DFT results

Crystal, Space group, Functional, Remark, Result
GaAlNSb, P3m1, PW91, doubtful, density of states within about 0.2 eV of the Fermi energy 0.287 states/eV per atom; mean magnitude of the group velocity on the Fermi surface 7.727 10⁵ m/s
ZnBi2SiO6, #146, MACE-MPA-0 (machine-learned potential), -, isotropic shear modulus μ (Hill approximation) 25.59 GPa; isotropic Young's modulus in the Voigt–Reuss–Hill (VRH) scheme 70.40 GPa; elastic stiffness c11 195.7 GPa; elastic stiffness c12 112.6 GPa; elastic stiffness c13 35.17 GPa; elastic stiffness c33 135.4 GPa